With r2SCAN+rVV10, we obtain for the reaction [C5H6O2]H* + Ru(dmpd)2 → [C5H6O2]Ru(dmpd)* + Hdmpd (Ru(dmpd)2 = bis(2,4-dimethylpentadienyl)ruthenium) at a full inhibitor layer of acetylacetone (enol) (bound by Hacac → C5H7O2* + ½ H2; 2.5 per nm²) on clean Ru(0001) (A = 1.57 nm² per cell) a Bader charge of the reacting O atom at the transition state of -1.15 e, a Bader charge of the reacting H atom at the transition state of 0.48 e, a Bader charge of the reacting Ru atom at the transition state of 0.85 e and a Bader charge of the reacting C atom at the transition state of -0.16 e.

With HSE, we obtain for a vacancy–N defect pair (VC–NC) in zinc-blende SiC (3C polytype, charge 0, spin 1/2, about Cs symmetry, nucleus: Si with 4 C at 1.88 to 1.89 Å, 3.06 Å from the atom with the most spin, mean of 2 alike) (remark: the isotropic part lacks core polarization) a principal ²⁹Si hyperfine value (smallest in size) of -14.2 MHz, a principal ²⁹Si hyperfine value (middle in size) of -14.7 MHz and a principal ²⁹Si hyperfine value (largest in size) of -21.5 MHz.

Calculations on the reaction [C6H6N]* + Mo(MeCp)(CO)2(NO) → [C6H6N]Mo(MeCp)(CO)(NO)* + CO (Mo(MeCp)(CO)2(NO) = dicarbonyl(methylcyclopentadienyl)(nitrosyl)molybdenum) at a full inhibitor layer of aniline (bound by aniline + OH* → C6H6N* + H2O; 4.5 per nm²), less one molecule per cell, on amorphous Al$_{2}$O$_{3}$ with 7.2 OH/nm² (A = 1.11 nm² per cell) with r2SCAN+rVV10 (remark: not checked against measurements; one patch of a glass that a learned potential made; the slab has a lower form) yield a reaction energy (from the separated reactants to the adsorbed products) of 0.39 eV and a reaction energy (from the separated reactants to the separated products) of 0.52 eV.

With HSE, we obtain for Cr on Ga's site in InGaZnO4 (P2/m) (with its cations ordered, net spin 1 μB at charge +2 and 2 μB at charge +1) (remark: such values missed their lab check) a relaxation energy (charge +2, from the geometry of charge +1) of 1.01 eV, a Huang Rhys factor (charge +2, from the geometry of charge +1) of 25, an effective phonon energy (charge +2, along the +2/+1 configuration coordinate) of 36 meV, a relaxation energy (charge +1, from the geometry of charge +2) of 1.09 eV, a Huang Rhys factor (charge +1, from the geometry of charge +2) of 28 and an effective phonon energy (charge +1, along the +2/+1 configuration coordinate) of 35 meV.

Calculations on an O vacancy in a stack of amorphous SiO$_{2}$ sandwiched between Ru(0001) electrodes, with an excess of 1.1 O per nm² (2-fold Si-coordinated site in a-SiO$_{2}$, 6.4 Å from the electrode's outermost plane at interface 2, 10.5×10¹³ cm⁻²) with LAK (remark: one site in one model; not checked against measurements) yield a formation energy at the electrode's Fermi level (against O2 molecules) of 5.64 eV, a scavenging energy to move this site's O into the electrode (negative if favourable) (between the electrode's inner atoms) of 6.51 eV and an energy to move this site's O to the nearer interface (negative if favourable) of 2.77 eV.

Calculations on the gas-phase dissociative ionization e⁻ + Ni(CO)2(NMe3) → Ni(CO)(NMe3) + CO⁺ + 2 e⁻ with PBE0-D3(BJ)//ωB97X-D3(BJ) (remark: not checked against measurements) yield a thermochemical threshold energy at 0 K of 15.27 eV.

With optB88-vdW//r2SCAN+rVV10, we obtain for 1,2-ethanedithiol adsorbed on clean Cu(111) (A = 0.88 nm² per cell) (remark: not checked against measurements) a molecular adsorption energy (negative if bound) of -0.96 eV.

Calculations on the mean line of the regular O atoms inside the amorphous SiO2 on the channel's upper face in a stack of aluminum-doped HfO$_{2}$/SiO$_{2}$ on (001) silicon with HSE06 ΔSCF (remark: one small model of the interface) yield a core-level O 1s binding energy (from the valence band maximum of Si, calibrated to one measured line) of 531.89 eV.

Calculations on CO$_{2}$ on the Al-terminated (100) surface of RuAl with detailed balance with unit sticking on RPBE//rev-vdW-DF2 (remark: the same calculation in rev-vdW-DF2 missed its lab check on binding energies) yield a log10 of the desorption rate constant in s⁻¹ (200 °C) of 7.5, a log10 of the desorption rate constant in s⁻¹ (300 °C) of 9.1 and a log10 of the desorption rate constant in s⁻¹ (400 °C) of 10.2.

Calculations on 71° mixed dislocations with b = 1/2⟨111⟩ in Nb (No. 229) (b ∥ ⟨111⟩ with b = 1/2⟨111⟩, ξ ∥ ⟨111⟩, (110) glide plane, periodic array of dipoles with cores spaced 23 Å) with r2SCAN on PBEsol geometries (remark: not checked against measurements) yield a line energy (core and elastic parts) of 0.570 eV/Å.

Calculations on N on O's site in monoclinic HfO2 (P21/c) (on the O site with 4 Hf neighbours at a mean 2.20 Å, net spin 1 μB at charge 0 and 0 μB at charge -1, in a metastable form at charge 0) with HISS (remark: one charge is never the lowest (negative U)) yield a mass-weighted displacement ΔQ between the charge states (0/-1) of 3.25 amu^½ Å and a largest displacement of an atom between the charge states (0/-1) of 0.18 Å.

Calculations on a-InSnZnO_x (In:Sn:Zn = 4:1:1) with DD-PBE0 (remark: a learned potential made the glass; not checked against measurements; larger cells give narrower gaps) yield a theoretical gap with tail states of 2.63 eV.

Calculations on an O atom (bonded to 1 Al at 2.14 Å, 2 Ti at 2.19 to 2.42 Å and 2 Hf at 2.20 to 2.32 Å; bonded to the added Al; 1.4 Å outside the electrode's outer plane that the polarization points towards) at Al on Ti's site (in the electrode's outer plane that the polarization points towards) in a stack of TiN(111)/o-Hf$_{0.5}$Zr$_{0.5}$O$_{2}$/TiN(111) capacitor with 5.6 excess O atoms/nm² with r2SCAN ΔSCF (remark: atoms' shifts narrowly missed their lab check; one small model of the interface; the oxide has a head-to-head domain wall; the oxide's binding energies are probably too high) yield a core-level O 1s binding energy (from the Fermi level, calibrated to one measured line) of 531.91 eV.

With r2SCAN on r2SCAN+rVV10 geometries, we obtain for the reaction Si-Si + HCl → Si-Cl + H-Si of one molecule with one Si-Si bond in amorphous Si$_{40}$C$_{44}$H$_{60}$ (SiC:H, [H] = 42 at.%) (local environment of one typical 2.4 Å bond: 1 H, 1 C and 2 Si around the attacked Si, 3 C and 1 Si around the departing Si, with angles of 89°, 111° and 119° to the bond at the latter) (remark: barely checked against measurements; the glass is a bond-switching model; other bonds change too; probably about 0.2 eV too low, to judge by coupled cluster on molecules; the highest of 2 saddles) a transition-state energy (relative to the free gas and the empty glass) of 1.63 eV and an activation barrier (from the molecule's lowest state beside the bond) of 1.50 eV.

Calculations on the reaction Ir(cyclo[CCH2CH2CHCHCH2CH2CH])(EtCp)* → Ir(EtCp)* + cyclo[CCH2CH2CHCHCH2CH2CH]* on Ir(111) with harmonic transition-state theory on r2SCAN+rVV10//rev-vdW-DF2 (remark: the same calculation in rev-vdW-DF2 missed its lab check on barriers; no saddle was found on the path) yield a log10 of the forward rate constant in s⁻¹ (200 °C) of -0.6, a log10 of the forward rate constant in s⁻¹ (300 °C) of 2.0, a log10 of the forward rate constant in s⁻¹ (400 °C) of 3.9 and a log10 of the backward rate constant in s⁻¹ (300 °C, per site at unit coverages) of 0.3.

With PBE0-D3(BJ)//ωB97X-D3(BJ), we obtain for the gas-phase dissociative ionization e⁻ + tBuOH → (CH3)2COH + CH3⁺ + 2 e⁻ (parent molecule: tert-butanol) a thermochemical threshold energy at 0 K of 13.41 eV.

With harmonic transition-state theory on optB88-vdW//rev-vdW-DF2, we obtain for the reaction CH3C(N)NH2* → CH3C(N)NH* + H* on Al/Co-terminated CoAl(110) (remark: the same calculation in rev-vdW-DF2 missed its lab check on barriers) a log10 of the forward rate constant in s⁻¹ (200 °C) of 4.5, a log10 of the forward rate constant in s⁻¹ (300 °C) of 6.0, a log10 of the forward rate constant in s⁻¹ (400 °C) of 7.1 and a log10 of the backward rate constant in s⁻¹ (300 °C, per site at unit coverages) of 1.8.

Calculations on an inhibitor layer of thiophene (bound by thiophene → C4H4S*) on bare Mo(110) (1.54 nm² cell) with RPBE//r2SCAN+rVV10 (remark: r2SCAN+rVV10 missed its lab check on layers' densities and losses) yield a reaction energy per added molecule (from 0 to 0.7 per nm²) of -2.62 eV, a reaction energy per added molecule (from 0.7 to 1.3 per nm²) of -2.57 eV and a reaction energy per added molecule (from 1.3 to 2 per nm²) of -2.39 eV.

With r2SCAN molecular dynamics, we obtain for the Si primary knock-on atom (PKA) in Si (No. 227) (PKA bonded to 4 Si, 144-atom supercell, T = 0 K, recoil about 3° off [110] and 37° from the direction to a bonded neighbor, impact parameter 0.2 Å with the Si atom 3.8 Å ahead, single trajectory at a PKA energy of 14.3 eV) a distance of the struck atom from its site (at 3.42 fs) of 0.34 Å, a distance of the struck atom from its site (at 5.78 fs) of 0.56 Å, a distance of the struck atom from its site (at 8.3 fs) of 0.78 Å, a distance of the struck atom from its site (at 11.06 fs) of 1.00 Å, a distance of the struck atom from its site (at 17.31 fs) of 1.41 Å and a distance of the struck atom from its site (at 25.85 fs) of 1.92 Å.

Calculations on the gas-phase dissociative ionization e⁻ + Sn(OMe) → Sn⁺ + OCH3 + 2 e⁻ with PBE0-D3(BJ)//ωB97X-D3(BJ) (remark: not checked against measurements) yield a thermochemical threshold energy at 0 K of 10.15 eV.

With LDA, we obtain for Ca/Hf co-substituted wurtzite AlN with cation-site fractions of 12.5% Ca and 12.5% Hf (zero stress, one Al$_{36}$Ca$_{6}$Hf$_{6}$N$_{48}$ SQS supercell, coherent switching path through the planar layered-hexagonal structure) (remark: not checked against measurements) a switching barrier of 123.7 meV per formula unit, an energy of the reversed state relative to the start, with the dopants left in place of -10.3 meV per formula unit and a spontaneous polarization (half the charge switched along c) of 116.3 μC/cm².

With r2SCAN with semicore states, we obtain for an O atom (bonded to 3 In and 1 Zn at 2.06 to 2.27 Å) in amorphous In-Ga-Zn oxide (In:Ga:Zn = 3:2:1) (defect-free, quenched sample 2) (remark: such values missed their lab check; a learned potential made the glass) a quadrupole coupling C_Q of ¹⁷O of 2.61 MHz.

With HISS, we obtain for a Si dangling bond (backed by one Ge, one O and one Si) near the interface of HfO2/SiO2 on Si0.75Ge0.25(001) strained to Si (0.6 Å into the Si0.75Ge0.25 from interface 1, the upper (001) face of Si0.75Ge0.25 against SiO2, total charge -1, reaction: Si-H + H in a bond of the channel → bare Si + H2) (remark: one path at one site in one model; the bonds that change differ from those named; an end point may not be fully relaxed; more than one step, with one saddle converged; the same calculation in HSE06 missed its lab check) an energy of the transition state relative to the neutral dangling bond alone, H2 in the gas and an electron at the conduction edge of Si0.75Ge0.25 of 1.23 eV.

With r2SCAN+rVV10, we obtain for the band of the Hf-N stretch of N bonded to two C and Hf (mixed with the rock of CH3 bonded to N; one mode per cell) at the reacting site before the step O-Hf(C5H5)(NMe2)2* → O-HfH(C5H5)(NMe2)* + MeN=CH2 (earlier: HfCp(NMe2)3 binds at O-H and loses NMe2 as HNMe2) on (101) surface of α-cristobalite SiO$_{2}$ with 4.9 Q³ silanols/nm² (in-plane cell area of 1.6 nm²) a mean length of the stretching bonds of 2.011 Å, a Cartesian force constant between the bond's two atoms (along the bond) of 19.5 eV/Å² and a share of the named motion in the band of 43 %.

With optB88-vdW//rev-vdW-DF2, we obtain for the reaction cyclo[CH2CH2CH2CH2CH2CH]* → cyclo[CH2CH2CH2CH2CHCH]* + H* on Mo/N-terminated β-Mo2N(001) (remark: the same calculation in rev-vdW-DF2 missed its lab check) an activation barrier from the adsorbed reactant of 0.57 eV.

With HSE, we obtain for wurtzite AlN with Ca on 4.17% of the cation sites and Hf on 4.17% of the cation sites (stress-free, one quasi-random Al44Ca2Hf2N48 cell) (remark: this method missed its lab check) a theoretical band gap (counting any defect levels) of 4.84 eV.

Calculations on CH$_{3}$CH(CH$_{3}$)NH$_{2}$ on the Si-terminated (111) surface of CoSi$_{2}$ with RPBE//rev-vdW-DF2 (remark: the same calculation in rev-vdW-DF2 missed its lab check on binding energies) yield a harmonic free energy of adsorption at 10 Pa (200 °C) of 0.83 eV, a harmonic free energy of adsorption at 10 Pa (300 °C) of 1.08 eV and a harmonic free energy of adsorption at 10 Pa (400 °C) of 1.33 eV.

Calculations on H bound to the N vacancy in TiN (No. 225) with PBEsol on rescaled r2SCAN geometries (remark: not checked against measurements) yield a log10 of the vacancies per host atom needed to trap half of the H (100 °C) of -38.9, a log10 of the vacancies per host atom needed to trap half of the H (400 °C) of -21.6 and a log10 of the vacancies per host atom needed to trap half of the H (800 °C) of -13.5.

Calculations on SiF$_{3}$N(CH$_{3}$)$_{2}$ on the Si-terminated (10-12) surface of NbSi$_{2}$ with detailed balance with unit sticking on r2SCAN+rVV10//rev-vdW-DF2 (remark: the same calculation in rev-vdW-DF2 missed its lab check on binding energies) yield a log10 of the desorption rate constant in s⁻¹ (200 °C) of 11.4, a log10 of the desorption rate constant in s⁻¹ (300 °C) of 12.4 and a log10 of the desorption rate constant in s⁻¹ (400 °C) of 13.0.

Calculations on one Co atom on free-standing monolayer 1T-HfS2 with two S vacancies, one in each face and as close as they can be (where it lands, in a periodic sheet of 46 atoms) with HSE06+rVV10 on r2SCAN+rVV10 geometries (remark: the spin state depends on the k-mesh) yield a highest filled level relative to the vacuum (on the atom's side) of -5.19 eV and a lowest empty level relative to the vacuum (on the atom's side) of -4.82 eV.

Calculations on the reaction Ni(iPr-amd)2* → Ni(CH3CH(CH2)NC(CH3)NCH(CH3)CH3)(iPr-amd)* + H* on Al/Ni-terminated NiAl(110) precovered with 21.9 Ni per nm² (1.64 nm² cell, iPr-amd: N,N'-diisopropylacetamidinate) with rev-vdW-DF2 (remark: this method missed its lab check on clean surfaces' barriers; the barrier may be far too high, as the path may not begin at the reactant's lowest pose) yield an activation barrier from the adsorbed reactant of 0.85 eV and an energy of the transition state relative to the gas-phase reactant of -2.82 eV.

With r²SCAN, we obtain for Cl on the Ti site at the (011) twin boundary in C54 TiSi$_{2}$ (boundary solute density of one atom per 1.13 nm², a, b and c assigned from shortest to longest axis) (remark: not checked against measurements) a Rice-Wang change in the work of separation per solute atom (negative if embrittling) (solute at its most stable site on either fracture surface) of -4.81 eV, a change in the work of separation per area (solute at its most stable site on either fracture surface) of -0.68 J/m² and a free-surface segregation energy from a substitutional site in bulk TiSi2 (negative if bound) (solute at its most stable site on either fracture surface) of -6.00 eV.